First-principles data

tetragonal Mg2SiGeBi4 (space group I-4), lattice fixed to that of Mg2SiGeSb4 by r2SCAN -> avg. NN distance rNN 2.669 Å, ⟨dNN⟩ (Bi site, 4-fold coordination) 2.720 Å
cubic aluminium phosphide, biaxially strained by -2.4% in the (111) plane, cell otherwise fixed by r2SCAN -> avg. NN distance rNN 2.328 Å, minimum first-shell coordination distance d_min of P 2.328 Å, maximum first-shell bond length around phosphorus 2.345 Å
cubic Ti4N (space group Pm-3m), lattice fixed to that of Zr4N by r2SCAN -> avg. NN distance rNN 2.471 Å, mean radius of the first coordination shell around the titanium site 2.912 Å
monoclinic In3AlS6 (space group Cm), +2.4% [100]/[010] shear strain by r2SCAN+D3(BJ) (remark: doubtful: the cells may differ in a second way, such as a distortion that only some of them made, so their differences needn't come from the stated change) -> avg. NN distance rNN 2.425 Å, minimum first-shell coordination distance d_min of In 2.482 Å, maximum first-shell bond length around indium 2.909 Å
NiAs-type magnesium telluride, biaxially strained by +1.5% in the (0001) plane, cell otherwise fixed by r2SCAN -> avg. NN distance rNN 3.005 Å, minimum first-shell coordination distance d_min of Mg 3.005 Å, maximum first-shell bond length around magnesium 3.005 Å
PdCu4Sb (space group F-43m), +3.38% shear strain between [001] and [110] by r2SCAN -> avg. NN distance rNN 2.554 Å, minimum first-shell coordination distance d_min of Sb 2.838 Å, maximum first-shell bond length around antimony 3.060 Å
tetragonal TiPt5P (space group P4/mmm), +0.75% [110]/[001] shear strain by r2SCAN -> avg. NN distance rNN 2.540 Å, minimum first-shell coordination distance d_min of Pt 2.445 Å, maximum first-shell bond length around platinum 2.793 Å
CrB-type niobium monoboride, +1.5% [001]/[010] shear strain by r2SCAN -> avg. NN distance rNN 2.136 Å, minimum first-shell coordination distance d_min of B 1.869 Å, maximum first-shell bond length around boron 1.899 Å